r2SCAN ΔSCF on r2SCAN+rVV10 geometries gives a surface O atom (bonded to Si, and to C of the adsorbate; 0.2 Å below the adsorbate-free surface's top heavy atom) beside reacted MeCHO (inserted into a surface Si-O bond) on dehydrated a-SiO2 (strained, exposed Si sites, 1.4 free OH nm⁻²) (surface concentration Γ = 0.69 nm⁻²) (remark: its lab check passed, but had no case like this; one small patch, and a learned potential made the glass; the surface is metastable, as it has a lower form; other products may be lower) an O 1s core ionization energy (relative to the vacuum level of the surface with no adsorbate, calibrated using one experimental peak) of 538.13 eV, an O 1s binding energy shift relative to the substrate peak of -0.04 eV, a ΔBE_initial(O 1s) vs. substrate peak of -0.11 eV and a final-state term of ΔEB(O 1s) relative to the substrate peak of 0.07 eV.